According to r2SCAN, against HSE06's band edges, Ni at an interstitial site in BaTiO<sub>3</sub> [Amm2] has a defect's donor level, below the conduction-band bottom of 0.00 eV and a defect's deepest level, from the nearer band edge of 1.00 eV.

According to r2SCAN meta-GGA, a neutral Co vacancy in Fe<sub>2</sub>Co<sub>3</sub>Ga [P-3m1] has a change of the net moment by a vacancy of -1.05 μB.

According to r2SCAN meta-GGA, the (100) surface of LaOS [Cmce] has an ionization energy of 5.55 eV.

At the HSE06 hybrid DFT level, BeZnSi<sub>2</sub>As<sub>4</sub> [I-4] shows a computed band gap of 1.76 eV.

At the r2SCAN meta-GGA level, the (001) facet of ZrMoMn [Imma] shows a surface energy of 2.36 J/m2.

At the the study of a defect (r2SCAN, against HSE06's band edges) level, interstitial H in Fe3Al2Si3 [P-1] shows a defect's formation energy in mid-gap, under the growth that favours it of 1.45 eV.

According to r2SCAN meta-GGA, ZrN [P63/mmc] has a mean surface energy of the equilibrium shape of 2.13 J/m², a share of the equilibrium shape on its main form of face of 50.9 %, a flatness of the equilibrium shape of 1, an elongation of the equilibrium shape of 1.29, a sphericity of the equilibrium shape of 0.93 and a formation energy of a 5 nm particle of -1.745 eV per atom.

According to r2SCANh, BaZnAsF [P4/nmm] has a computed band gap of 1.09 eV.